1. Cu2ZnI4 [I-42m], neutral I vacancy, 35-atom cell, from the pure elements: PBEsol energy of formation 3.3 eV
2. In3AsSb2 [Cmc21], (100) surface, d_slab = 8.7 Å: PBEsol average DOS within approximately ±0.2 eV of the Fermi level 0.377 states/eV per atom
3. InVTiC [P-3m1], Va_Ti×, 32-atom simulation cell: HSE06 average DOS within approximately ±0.4 eV of the Fermi level 0.487 states/eV per atom
4. RuTa2 [I4/mmm], (001) surface, d_slab = 19.3 Å: HISS+SOC (remark: doubtful: it includes the strain energy of another functional's geometry) E_surf 4.4 J m-2
5. SnZrS4 [C2/m], two-dimensional structure, layer number N = 1: HSE06+D3(BJ) electron affinity 5.1 eV
6. V6FeIr [Pm-3]: PBEsol ΔEf -0.4 eV per atom
7. AlGa4As5 [Cm], (010) surface, d_slab = 6.0 Å: LDA valence band maximum below the vacuum level 5.3 eV
8. SnGe6Si [R3], Ge_Sn×, 32-atom simulation cell: PBEsol average DOS within approximately ±0.4 eV of the Fermi level 0.190 states/eV per atom
9. Cu2InAlS2Se2 [P1], Ti substituting for In, 1 in 4: WC total magnetization of the cell 0.976 μ_B, largest single-site spin moment (m_max) 0.719 μ_B
10. NbCoTe2 [P3m1]: TM average electron effective mass 0.84 m_0
11. Ga2Ir3La3 [P21/m]: r2SCAN average DOS within approximately ±0.4 eV of the Fermi level 0.611 states/eV per atom
12. Ga2InAs2Sb [Imm2], (100) surface, d_slab = 6.3 Å: PBEsol+D3 electron affinity 4.5 eV
13. Ni3Co8Fe [P-31m]: MEAM (force field) Voigt–Reuss–Hill shear modulus 86.08 GPa, aggregate Young's modulus Y (VRH) 227.3 GPa, c11 333.9 GPa, c12 159.8 GPa, c13 140.6 GPa, c33 347.3 GPa
14. SnMg4SiO8 [C2/m], O_i×, 28-atom supercell, referenced to the pure elements: r²SCAN+rVV10 (remark: doubtful: it includes the strain energy of another functional's geometry) energy of formation 1.3 eV
15. Bi2Y6Sb3Te [C2/m]: PBEsol average DOS within approximately ±0.4 eV of the Fermi level 0.233 states/eV per atom
16. RhMoZr2 [Fm-3m], (110) surface, d_slab = 9.2 Å: r²SCAN+rVV10 work function φ 4.3 eV